Simulation summary

HSEsol predicts that monoclinic LaAuS2 in P21/m (+2.4% axial strain in the [100] direction) has a calculated smallest direct gap of 2.253 eV.
DSH gives trigonal PbZn3SSe3 in P3m1 a calculated smallest direct gap of 2.362 eV.
DFT (r2SCAN) predicts that zinc-blende SiGe in F-43m (pressure: 6 GPa) has a calculated smallest direct gap of 2.746 eV.
DD-r²SCANH predicts that Cd5SSeTe3 in R3m (-1.6% uniaxial strain along [0001]) has a calculated smallest direct gap of 1.369 eV.
hybrid DFT (HSE06) predicts that tetragonal Li2HgPbO4 in I-42m has a calculated smallest direct gap of 1.711 eV.
DD-RSH-CAM gives tetragonal Ti2Pt2InSb in I-42d a calculated smallest direct gap of 1.036 eV.
hybrid DFT (HSE06) gives wurtzite GaN in P63mc a calculated smallest direct gap of 3.243 eV. In experiments on it, the band gap is 3.4 eV (bulk).
DFT (r2SCAN) gives ZnPbSn2P3Sb in P1 a calculated smallest direct gap of 0.805 eV.
hybrid DFT (HSE06) predicts that trigonal In4P3As in P3m1 (+2.4% strain along [0001], no Poisson relaxation) has a calculated smallest direct gap of 0.801 eV, an energy relative to the unstrained cell of 6.036 meV/atom and a uniaxial stress, positive in tension of 3.006 GPa.
hybrid DFT (HSE06) predicts that chalcopyrite CuAlSe2 in I-42d has a calculated smallest direct gap of 2.277 eV. Experiment gives it a band gap of 2.7 eV (chalcopyrite, 298 K).
B1WC predicts that monoclinic Rb2I2BrCl in Cm has a calculated smallest direct gap of 3.052 eV.
DD-RSH-CAM gives monoclinic MgCd2HgS4 in Pm (-2.4% axial strain in the [001] direction) a calculated smallest direct gap of 2.666 eV.
DFT (r2SCAN) gives orthorhombic CsRbTe2 in Pmc21 (under biaxial strain of -1% in the (001) plane) a calculated smallest direct gap of 1.294 eV.
BEEF-vdW gives Al3PAsSb in C2221 (at 1.5 GPa) a calculated smallest direct gap of 1.398 eV.
revM06 predicts that SnGe5S2Te4 in Cm has a calculated smallest direct gap of 1.962 eV.
HSE03 gives trigonal CsLi5Bi2 in P3m1 a calculated smallest direct gap of 0.200 eV.
HISS predicts that monoclinic CsAgAu2Se2 in C2/m has a calculated smallest direct gap of 2.903 eV.
DD-r²SCANH predicts that cubic LiHfIrSi in F-43m has a calculated smallest direct gap of 2.958 eV.
PBEsol0 gives trigonal ScGaN2 in P-3m1 (lattice parameters set to ScAlN2 values) a calculated smallest direct gap of 2.621 eV.
DFT (PBEsol) gives tetragonal RbAuC2 in P4/mmm (-3% axial strain in the [001] direction) a calculated smallest direct gap of 1.750 eV.
BEEF-vdW gives delafossite CuInO2 a calculated smallest direct gap of 0.645 eV.
SCAN0 predicts that trigonal RbLiZrF6 in P312 has a calculated smallest direct gap of 10.66 eV.
DFT (r2SCAN) predicts that ScHfTaO6 in P42nm (+4.5% uniaxial strain along [100]) has a calculated smallest direct gap of 4.012 eV.
r²SCAN+rVV10 gives orthorhombic LuAlTa2O8 in Cmmm (lattice parameters set to ScAlTa2O8 values) a calculated smallest direct gap of 2.942 eV.
DD-PBE0 predicts that trigonal KNaZn2Sb2 in P-3m1 has a calculated smallest direct gap of 1.010 eV.
DD-r²SCANH predicts that zinc-blende LiF has a calculated smallest direct gap of 14.15 eV. Measurements on LiF (Fm-3m) find a band gap of 13.7 eV (single crystal, optical absorption).
QSGW gives rutile GeO2 (-1% axial strain in the [001] direction) a calculated smallest direct gap of 5.414 eV. In the lab, unstrained GeO2 (rutile, P42/mnm) shows a band gap of 4.68 eV.
optB86b-vdW gives cubic Sc3InN4 in Pm-3m (pressure: 7.5 GPa) a calculated smallest direct gap of 0.681 eV.
evGW0@PBEsol predicts that rhombohedral Mg2In3AlO8 in R-3m has a calculated smallest direct gap of 4.089 eV.
HSEsol predicts that HfPb2GeO8 in Cmm2 has a calculated smallest direct gap of 1.691 eV.
hybrid DFT (HSE06) predicts that LaCuO3 in R-3c (+1.2% uniaxial strain along [11-20]) (remark: doubtful: it relaxed to a cell whose proportions differ from the given one's by over 8%) has a calculated smallest direct gap of 0.777 eV, an energy relative to the unstrained cell of -41.06 meV/atom and a uniaxial stress, positive in tension of -2.371 GPa.
DD-RSH-CAM+SOC gives monoclinic SrBiS2Cl in C2/m a calculated smallest direct gap of 2.914 eV.